[an independent-particle absorption spectrum (PBE, shifted to HSE06's gap)] KICl2 [P63/mmc], gap: HSE06, wavelength: 589, thickness: 500: calculated energy of the absorption threshold above the fundamental gap = 1.43 eV, polarization anisotropy of the absorption onset = 0.95 eV, optical absorption coefficient α at 589 nm = 0.00 per μm, photovoltaic efficiency limit for an absorber thickness of 500 nm = 0.5 %